First-principles data

Zr₂Al₂O₇ (amorphous), reaction Zr-O + HBr → Zr-Br + H-O of one molecule with one Zr-O bond, reacting Zr–O bond of 2.03 Å, one selected for a low-lying TS, attacked Zr 7-fold coordinated by O, leaving O with 1 Al and 2 Zr neighbours at 104° and 129° to the bond, product state by r²SCAN+rVV10 (remark: a learned potential made the glass; other bonds change too; the molecule falls apart with no barrier; the attacked bond doesn't fully break) → Bader charge of the attacked Zr 2.65 e, Bader charge of the leaving O -1.46 e, Bader charge of the molecule's Br -0.73 e, Bader charge of the transferred H 0.64 e
amorphous ZrO2, reaction Zr-O + HBr → Zr-Br + H-O of one molecule with one Zr-O bond, at one 2.18 Å bond picked as typical, with the attacked Zr bonded to 7 O, and the leaving O to 3 Zr at angles of 102° and 103° to the bond, in the product by r²SCAN+rVV10 (remark: a learned potential made the glass; other bonds change too; the attacked bond doesn't fully break) → Bader charge of the attacked Zr 2.64 e, Bader charge of the leaving O -1.34 e, Bader charge of the molecule's Br -0.67 e, Bader charge of the transferred H 0.64 e